DFT (r2SCAN) gives wurtzite GaN doped with 33.3% Sc on the cation sites ((0001) film, 0% biaxial strain, one Ga₃₂Sc₁₆N₄₈ SQS) (remark: the same calculation in r2SCAN+rVV10 missed its lab check) an ε∞ perpendicular to c of 5.73 and an electronic contribution-only relative permittivity ε∞,33, 3 ∥ c of 5.91.

DFT (PBEsol) predicts that wurtzite GaN with 25% Ca and 12.5% Ta on the cation sublattice (zero pressure, one Ga₃₀Ca₁₂Ta₆N₄₈ SQS) (remark: the same calculation in r2SCAN+rVV10 missed its lab check) has an ε∞ perpendicular to c of 6.42 and an electronic contribution-only relative permittivity ε∞,33, 3 ∥ c of 6.42.

r²SCAN+rVV10 predicts that wurtzite ZnO doped with 33.3% Mg on the cation sites ((0001) film, -3% biaxial strain, one Zn₃₂Mg₁₆O₄₈ SQS) (remark: this method missed its lab check) has an ε∞ perpendicular to c of 3.63 and an electronic contribution-only relative permittivity ε∞,33, 3 ∥ c of 3.78.

DFT (PBEsol) gives wurtzite ZnO with 16.7% Li and 16.7% Sc on the cation sublattice (zero pressure, one Zn₃₂Li₈Sc₈O₄₈ SQS) (remark: the same calculation in r2SCAN+rVV10 missed its lab check) an ε∞ perpendicular to c of 4.34 and an electronic contribution-only relative permittivity ε∞,33, 3 ∥ c of 4.44.

r²SCAN+rVV10 gives wurtzite GaN doped with 33.3% Y on the cation sites ((0001) film, -3% biaxial strain, one Ga₃₂Y₁₆N₄₈ SQS) (remark: this method missed its lab check) an ε∞ perpendicular to c of 5.98 and an electronic contribution-only relative permittivity ε∞,33, 3 ∥ c of 6.09.

DFT-LDA gives wurtzite AlN with Lu on 8.33% of the cation sites ((0001) film at -2% biaxial strain, one quasi-random Al44Lu4N48 cell) (remark: the same calculation in r2SCAN+rVV10 missed its lab check) an ε∞ perpendicular to c of 4.69 and an electronic contribution-only relative permittivity ε∞,33, 3 ∥ c of 4.93.

DFT-LDA gives wurtzite GaN doped with 8.33% Lu on the cation sites (zero pressure, one Ga₄₄Lu₄N₄₈ SQS) (remark: the same calculation in r2SCAN+rVV10 missed its lab check) an ε∞ perpendicular to c of 5.83 and an electronic contribution-only relative permittivity ε∞,33, 3 ∥ c of 6.00.

DFT-LDA predicts that wurtzite GaN with 8.33% Be and 8.33% Sn on the cation sublattice (zero pressure, one Ga₄₀Be₄Sn₄N₄₈ SQS) (remark: the same calculation in r2SCAN+rVV10 missed its lab check) has an ε∞ perpendicular to c of 5.89 and an electronic contribution-only relative permittivity ε∞,33, 3 ∥ c of 6.16.

r²SCAN+rVV10 predicts that wurtzite AlN doped with 33.3% In on the cation sites ((0001) film, +3% biaxial strain, one Al₃₂In₁₆N₄₈ SQS) (remark: this method missed its lab check) has an ε∞ perpendicular to c of 5.17 and an electronic contribution-only relative permittivity ε∞,33, 3 ∥ c of 5.31.

DFT (PBEsol) predicts that Ti/C co-substituted wurtzite Al₀.₆₇Sc₀.₃₃N (8.33% of cation sites Ti, 8.33% of anion sites C) (zero pressure, one Al₂₈Sc₁₆Ti₄C₄N₄₄ SQS) (remark: the same calculation in r2SCAN+rVV10 missed its lab check) has an ε∞ perpendicular to c of 6.10 and an electronic contribution-only relative permittivity ε∞,33, 3 ∥ c of 6.58.

r²SCAN+rVV10 predicts that wurtzite AlN with 16.7% Mg and 16.7% Ti on the cation sublattice ((0001) film, 0% biaxial strain, one Al₃₂Mg₈Ti₈N₄₈ SQS) (remark: this method missed its lab check) has an ε∞ perpendicular to c of 4.95 and an electronic contribution-only relative permittivity ε∞,33, 3 ∥ c of 5.26.

DFT (r2SCAN) gives wurtzite AlN with 4.17% Sr and 4.17% Ti on the cation sublattice (zero pressure, one Al₄₄Sr₂Ti₂N₄₈ SQS) (remark: the same calculation in r2SCAN+rVV10 missed its lab check) an ε∞ perpendicular to c of 4.48 and an electronic contribution-only relative permittivity ε∞,33, 3 ∥ c of 4.68.

DFT (r2SCAN) gives wurtzite AlN doped with 16.7% Lu on the cation sites ((0001) film, +1% biaxial strain, one Al₄₀Lu₈N₄₈ SQS) (remark: the same calculation in r2SCAN+rVV10 missed its lab check) an ε∞ perpendicular to c of 4.63 and an electronic contribution-only relative permittivity ε∞,33, 3 ∥ c of 4.80.

DFT (r2SCAN) predicts that wurtzite AlN with Y on 33.3% of the cation sites (stress-free, one quasi-random Al32Y16N48 cell) (remark: the same calculation in r2SCAN+rVV10 missed its lab check) has an ε∞ perpendicular to c of 5.15 and an electronic contribution-only relative permittivity ε∞,33, 3 ∥ c of 5.22.

DFT (r2SCAN) predicts that wurtzite GaN with 8.33% Ca and 8.33% Ti on the cation sublattice (zero pressure, one Ga₄₀Ca₄Ti₄N₄₈ SQS) (remark: the same calculation in r2SCAN+rVV10 missed its lab check) has an ε∞ perpendicular to c of 5.76 and an electronic contribution-only relative permittivity ε∞,33, 3 ∥ c of 5.99.

hybrid DFT (HSE06) predicts that wurtzite GaN with 2.08% Li and 4.17% Hf on the cation sublattice (zero pressure, one Ga₄₅Hf₂LiN₄₈ SQS) (remark: the same calculation in r2SCAN+rVV10 missed its lab check) has an ε∞ perpendicular to c of 5.16 and an electronic contribution-only relative permittivity ε∞,33, 3 ∥ c of 5.31.

DFT-LDA gives wurtzite AlN doped with 33.3% Y on the cation sites ((0001) film, -2% biaxial strain, one Al₃₂Y₁₆N₄₈ SQS) (remark: the same calculation in r2SCAN+rVV10 missed its lab check) an ε∞ perpendicular to c of 5.65 and an electronic contribution-only relative permittivity ε∞,33, 3 ∥ c of 5.72.

DFT (r2SCAN) predicts that wurtzite AlN with 6.25% Zn and 2.08% W on the cation sublattice (zero pressure, one Al₄₄Zn₃WN₄₈ SQS) (remark: the same calculation in r2SCAN+rVV10 missed its lab check) has an ε∞ perpendicular to c of 4.43 and an electronic contribution-only relative permittivity ε∞,33, 3 ∥ c of 4.70.

hybrid DFT (HSE06) predicts that wurtzite GaN with 4.17% Ca and 4.17% Zr on the cation sublattice (zero pressure, one Ga₄₄Ca₂Zr₂N₄₈ SQS) (remark: the same calculation in r2SCAN+rVV10 missed its lab check) has an ε∞ perpendicular to c of 5.21 and an electronic contribution-only relative permittivity ε∞,33, 3 ∥ c of 5.36.

DFT-LDA predicts that wurtzite Al₀.₆₇Sc₀.₃₃N doped with 8.33% La on the cation sites (zero pressure, one Al₂₈Sc₁₆La₄N₄₈ SQS) (remark: the same calculation in r2SCAN+rVV10 missed its lab check) has an ε∞ perpendicular to c of 5.96 and an electronic contribution-only relative permittivity ε∞,33, 3 ∥ c of 6.11.

DFT (PBEsol) gives wurtzite AlN with 16.7% Zn and 16.7% Si on the cation sublattice ((0001) film, 0% biaxial strain, one Al₃₂Zn₈Si₈N₄₈ SQS) (remark: the same calculation in r2SCAN+rVV10 missed its lab check) an ε∞ perpendicular to c of 4.86 and an electronic contribution-only relative permittivity ε∞,33, 3 ∥ c of 5.09.

DFT-LDA predicts that wurtzite AlN with 16.7% Mg and 16.7% Zr on the cation sublattice ((0001) film, +3% biaxial strain, one Al₃₂Mg₈Zr₈N₄₈ SQS) (remark: the same calculation in r2SCAN+rVV10 missed its lab check) has an ε∞ perpendicular to c of 5.39 and an electronic contribution-only relative permittivity ε∞,33, 3 ∥ c of 5.73.

DFT (r2SCAN) predicts that wurtzite AlN with 16.7% Ca and 16.7% Si on the cation sublattice ((0001) film, -3% biaxial strain, one Al₃₂Ca₈Si₈N₄₈ SQS) (remark: the same calculation in r2SCAN+rVV10 missed its lab check) has an ε∞ perpendicular to c of 4.43 and an electronic contribution-only relative permittivity ε∞,33, 3 ∥ c of 4.63.

r²SCAN+rVV10 predicts that wurtzite AlN with 8.33% Zn and 8.33% Ti on the cation sublattice ((0001) film, +3% biaxial strain, one Al₄₀Zn₄Ti₄N₄₈ SQS) (remark: this method missed its lab check) has an ε∞ perpendicular to c of 4.79 and an electronic contribution-only relative permittivity ε∞,33, 3 ∥ c of 5.16.

DFT (r2SCAN) predicts that wurtzite AlN with 16.7% Zn and 16.7% Hf on the cation sublattice ((0001) film, +1% biaxial strain, one Al₃₂Zn₈Hf₈N₄₈ SQS) (remark: the same calculation in r2SCAN+rVV10 missed its lab check) has an ε∞ perpendicular to c of 5.05 and an electronic contribution-only relative permittivity ε∞,33, 3 ∥ c of 5.27.

DFT-LDA gives wurtzite AlN doped with 25% Sc on the cation sites (zero pressure, one Al₃₆Sc₁₂N₄₈ SQS) (remark: the same calculation in r2SCAN+rVV10 missed its lab check) an ε∞ perpendicular to c of 5.14 and an electronic contribution-only relative permittivity ε∞,33, 3 ∥ c of 5.41.

DFT (PBEsol) predicts that wz-AlN with O impurities on 6.25% of anion lattice sites, compensated by vacancies on 2.08% of cation lattice sites ((0001) thin film biaxially strained by +3%, Al₄₇N₄₅O₃ simulation cell) (remark: the same calculation in r2SCAN+rVV10 missed its lab check) has an ε∞ perpendicular to c of 4.52 and an electronic contribution-only relative permittivity ε∞,33, 3 ∥ c of 4.69.

r²SCAN+rVV10 predicts that wurtzite Al0.67Sc0.33N with Zn on 2.08% of the cation sites and Si on 2.08% of the cation sites (stress-free, one quasi-random Al30Sc16SiZnN48 cell) (remark: this method missed its lab check) has an ε∞ perpendicular to c of 5.00 and an electronic contribution-only relative permittivity ε∞,33, 3 ∥ c of 5.26.

DFT (r2SCAN) gives wurtzite ZnO with 2.08% of the anions replaced by S (Zn₄₈O₄₇S supercell, zero stress) (remark: the same calculation in r2SCAN+rVV10 missed its lab check) an ε∞ perpendicular to c of 4.38 and an electronic contribution-only relative permittivity ε∞,33, 3 ∥ c of 4.45.

r²SCAN+rVV10 gives wurtzite GaN doped with 8.33% Lu on the cation sites ((0001) film, -1% biaxial strain, one Ga₄₄Lu₄N₄₈ SQS) (remark: this method missed its lab check) an ε∞ perpendicular to c of 5.46 and an electronic contribution-only relative permittivity ε∞,33, 3 ∥ c of 5.69.

DFT-LDA predicts that wurtzite Al0.67Sc0.33N with Lu on 16.7% of the cation sites (stress-free, one quasi-random Al24Sc16Lu8N48 cell) (remark: the same calculation in r2SCAN+rVV10 missed its lab check) has an ε∞ perpendicular to c of 5.86 and an electronic contribution-only relative permittivity ε∞,33, 3 ∥ c of 6.23.

DFT (r2SCAN) predicts that wurtzite AlN with Zn on 8.33% of the cation sites and Ti on 8.33% of the cation sites (stress-free, one quasi-random Al40Zn4Ti4N48 cell) (remark: the same calculation in r2SCAN+rVV10 missed its lab check) has an ε∞ perpendicular to c of 4.68 and an electronic contribution-only relative permittivity ε∞,33, 3 ∥ c of 5.08.